Crystal	Symmetry	Method	Remark	Energy of mixing from AgBr and CuBr in the Fm-3m structure [meV/atom]
Cu3AgBr4	Pm-3m	DFT (r2SCAN)	doubtful: the cell and its end members may not have kept one structure	38.54